Computed values

(0001)-oriented α-Al₂O₃ with its surface hydroxylated to 15.3 bridging OH per nm², C atom (in C5HF6O2, which has no bond to the surface; bonded to O and 2 C; one of 2 alike) of reacted hexafluoroacetylacetone (enol) (split into C5HF6O2 (with no bond to the surface) and H (on O)), at a coverage of 0.73/nm²; r2SCAN on r2SCAN+rVV10 geometries (remark: other products may be lower; less sure, as electrons probably drifted into a level that the hole pulls down); Bader charge on C in the core-hole state, including the charge of the hole: -0.23 e; adsorbate Bader electron gain in the core-hole state (overstates charge transfer): 0.15
adsorbate-free Rh (111) facet, surface Rh atom (bonded to H and 9 Rh; level with the adsorbate-free surface's top heavy atom; one of 4 alike) beside reacted SiH3 (split into SiH (on Rh) and 2 × H (on Rh)), at a coverage of 1.01/nm²; PBEsol ΔSCF on r2SCAN+rVV10 geometries (remark: its lab check passed, but had no case like this; other products may be lower); Rh 3d5/2 BE (vs. EF, one-point calibration to experiment): 306.80 eV; XPS chemical shift of Rh 3d5/2 from the substrate component: -0.41 eV
the gas-phase silylation Ir(CH2CHCH2)(CO)3 + SiH4 → Ir(SiH3)(CO)3 + CH3CHCH2; ωB97X-D3(BJ); Ir-Si bond length in the first product (bond formed by the reaction): 2.44 Å; MBO(Ir–Si) for the new bond in the first product: 0.73; partial atomic charge (Hirshfeld) on Ir in product 1: -0.10 e; distance between the newly bonded H and C atoms in the second product: 1.10 Å; second-product Mayer bond order for the newly created H–C bond: 0.96
InGaZnO₄ in a low-density amorphous state at 5.53 g/cm³, O atom (neighbours Ga at 1.82 Å (which has 4 O), Zn at 2.02 Å (5 O), In at 2.08 Å (5 O); 2.38 Å from the defect) at an O vacancy (charge +2; the missing O was bonded to 1 In and 2 Ga; nearest metals In at 2.3 Å, Ga at 2.5 Å, Zn at 2.9 Å, Ga at 3.1 Å and Ga at 3.5 Å), spectrum broadened by 1 eV, photon energies calibrated using the experimental ZnO peak; r2SCAN with a full core hole (remark: not checked against measurements; a learned potential made the glass); σ_peak (O K-edge absorption, 1st of 2 peaks): 0.99 Mb; O K-edge absorption cross section at the 2nd of 2 peaks: 0.84 Mb